Within r2SCAN+rVV10, a surface Zr atom (bonded to 8 O; 4.6 Å below the adsorbate-free surface's top heavy atom; one of 2 alike) beside reacted F2 (split into 2 × F (on Zr)) on clean m-ZrO2(-111) (0.75 nm⁻² coverage) (remark: other products may be lower) is found to have a minimum bond distance r_min(Zr–O) of 2.07 angstrom and a distance from Zr to its farthest bonded O neighbor of 2.26 angstrom.